DFT results

With LAK on r2SCAN geometries, we obtain for an O atom (bonded to 1 Ga and 2 Zn; 3.46 Å from the defect) at interstitial H (charge +1; as a hydroxyl; nearest metals Ga at 2.4 Å, Zn at 2.5 Å, Ga at 2.7 Å, Ga at 3.4 Å and Zn at 3.5 Å) in amorphous InGaZnO4 of low density (5.24 g/cm³) (remark: such values missed their lab check; a learned potential made the glass) a quadrupole coupling C_Q of ¹⁷O of 4.75 MHz.

With LAK on r2SCAN geometries, we obtain for an O atom (bonded to 1 In and 2 Ga; 3.93 Å from the defect) at interstitial H (charge +1; as a hydroxyl; nearest metals Zn at 2.4 Å, Zn at 2.5 Å, In at 2.6 Å, Ga at 2.6 Å and In at 2.7 Å) in amorphous In-Ga-Zn-O (In:Ga:Zn = 1:3:2) (remark: such values missed their lab check; a learned potential made the glass) a quadrupole coupling C_Q of ¹⁷O of 6.09 MHz.

With r2SCAN, we obtain for an O atom (bonded to 3 Ga; 3.74 Å from the defect) at an O vacancy holding one H (charge -1; as H on metal; the missing O was bonded to 3 Ga; nearest metals Ga at 1.7 Å, Ga at 1.8 Å, Ga at 2.5 Å, Ga at 3.0 Å and Ga at 3.7 Å) in Ga2O3 (amorphous) (remark: such values missed their lab check; a learned potential made the glass; metals trap two of the electrons, and in HSE06 such forms are almost never as stable as charge +1) a quadrupole coupling C_Q of ¹⁷O of 3.30 MHz and a field-gradient asymmetry η of 0.69.

Calculations on an O atom (bonded to 3 In and 1 Zn at 1.97 to 2.35 Å) in amorphous In-Ga-Zn-O (In:Ga:Zn = 3:1:2) (defect-free, quenched sample 5) with LAK on r2SCAN geometries (remark: such values missed their lab check; a learned potential made the glass) yield a quadrupole coupling C_Q of ¹⁷O of -1.19 MHz.

With LAK on r2SCAN geometries, we obtain for an O atom (bonded to 2 In and 1 Ga at 1.81 to 2.14 Å) in amorphous In-Ga oxide (In:Ga = 2:1) (defect-free, quenched sample 2) (remark: such values missed their lab check; a learned potential made the glass) a quadrupole coupling C_Q of ¹⁷O of 5.49 MHz.

With r2SCAN, we obtain for an O atom (bonded to 1 In, 1 Ga and 2 Zn; 2.68 Å from the defect) at an O vacancy (charge 0; the missing O was bonded to 2 In and 2 Zn; nearest metals Zn at 1.7 Å, In at 2.0 Å, In at 2.1 Å, Zn at 2.4 Å and In at 3.2 Å) in amorphous In-Ga-Zn oxide (In:Ga:Zn = 1:1:2) (remark: such values missed their lab check; a learned potential made the glass) a quadrupole coupling C_Q of ¹⁷O of -3.42 MHz and a field-gradient asymmetry η of 0.52.

Calculations on an O atom (bonded to 3 In at 2.05 to 2.14 Å) in amorphous In-Ga-Zn-O (In:Ga:Zn = 4:1:1) (defect-free, quenched sample 4) with LAK on r2SCAN geometries (remark: such values missed their lab check; a learned potential made the glass) yield a quadrupole coupling C_Q of ¹⁷O of 1.89 MHz.

With LAK on r2SCAN geometries, we obtain for an O atom (bonded to 3 In and 1 Zn; to 2 In and 2 Zn without the defect; 3.47 Å from the defect) at an O vacancy (charge 0; the missing O was bonded to 2 In and 1 Zn; nearest metals In at 1.7 Å, Zn at 2.0 Å, In at 2.2 Å, In at 3.1 Å and Zn at 3.8 Å) in a-In-Zn-O (cation ratio In:Zn = 1:1) (remark: such values missed their lab check; a learned potential made the glass) a quadrupole coupling C_Q of ¹⁷O of -1.80 MHz.

With LAK on r2SCAN geometries, we obtain for an O atom (bonded to 3 In; 3.64 Å from the defect) at an O vacancy (charge +2; the missing O was bonded to 3 In and 1 Ga; nearest metals In at 2.2 Å, Ga at 2.3 Å, In at 2.3 Å, In at 2.8 Å and Ga at 3.1 Å) in a-In-Ga-O (cation ratio In:Ga = 3:1) (remark: such values missed their lab check; a learned potential made the glass) a quadrupole coupling C_Q of ¹⁷O of 2.85 MHz.

With r2SCAN, we obtain for an O atom (bonded to 2 Ga and 1 Zn; 3.32 Å from the defect) at an O vacancy (charge +2; the missing O was bonded to 1 Ga and 2 Zn; nearest metals Ga at 2.3 Å, Zn at 2.9 Å, Ga at 2.9 Å, Zn at 2.9 Å and Ga at 3.3 Å) in a-Ga-Zn-O (cation ratio Ga:Zn = 5:1) (remark: such values missed their lab check; a learned potential made the glass) a quadrupole coupling C_Q of ¹⁷O of 5.57 MHz and a field-gradient asymmetry η of 0.51.

Calculations on an O atom (neighbours Ga at 1.87 Å (which has 4 O), Ga at 1.99 Å (4 O), Zn at 2.06 Å (4 O), Zn at 2.12 Å (4 O); 2.55 Å from the defect) at an O vacancy holding one H (charge +1; as H on metal; the missing O was bonded to 2 In, 1 Ga and 1 Zn; nearest metals In at 2.1 Å, Zn at 2.2 Å, In at 2.2 Å, Ga at 2.5 Å and Zn at 3.0 Å) in amorphous In-Ga-Zn-O (In:Ga:Zn = 2:1:1) with LAK on r2SCAN geometries (remark: such values missed their lab check; a learned potential made the glass) yield a quadrupole coupling C_Q of ¹⁷O of -2.88 MHz and a field-gradient asymmetry η of 0.64.

Calculations on an O atom (bonded to 2 In and 1 Zn; 3.44 Å from the defect) at an O vacancy (charge +2; the missing O was bonded to 1 In and 3 Zn; nearest metals Zn at 1.8 Å, Zn at 2.7 Å, In at 3.1 Å, Zn at 3.5 Å and Ga at 3.6 Å) in amorphous In-Ga-Zn-O (In:Ga:Zn = 2:1:2) with HSE06 on r2SCAN geometries (remark: such values missed their lab check; a learned potential made the glass; includes a lasting rearrangement of the glass; the sign means little, as η is near 1) yield a quadrupole coupling C_Q of ¹⁷O of -2.73 MHz.

With LAK on r2SCAN geometries, we obtain for an O atom (bonded to 4 In; 2.54 Å from the defect) at interstitial H (charge -1; as H on metal; nearest metals In at 1.9 Å, In at 1.9 Å, In at 2.7 Å, In at 2.7 Å and In at 3.4 Å) in In2O3 (amorphous) (remark: such values missed their lab check; a learned potential made the glass; usually not the lowest form at this charge; includes a lasting rearrangement of the glass) a quadrupole coupling C_Q of ¹⁷O of -2.28 MHz.

With r2SCAN with semicore states, we obtain for an O atom (bonded to 4 In at 2.09 to 2.22 Å) in amorphous In-Ga-Zn-O (In:Ga:Zn = 10:1:1) (defect-free, quenched sample 2) (remark: such values missed their lab check; a learned potential made the glass) a quadrupole coupling C_Q of ¹⁷O of 1.72 MHz.

With r2SCAN, we obtain for an O atom (bonded to 2 In and 2 Zn at 1.94 to 2.36 Å) in amorphous In-Ga-Zn-O (In:Ga:Zn = 3:1:1) (defect-free, quenched sample 4) (remark: such values missed their lab check; a learned potential made the glass) a quadrupole coupling C_Q of ¹⁷O of -4.78 MHz and a field-gradient asymmetry η of 0.50.

Calculations on an O atom (bonded to 1 In and 2 Zn at 1.93 to 2.07 Å) in amorphous In-Zn oxide (In:Zn = 5:1) (defect-free, quenched sample 2) with r2SCAN with semicore states (remark: such values missed their lab check; a learned potential made the glass) yield a quadrupole coupling C_Q of ¹⁷O of 3.46 MHz.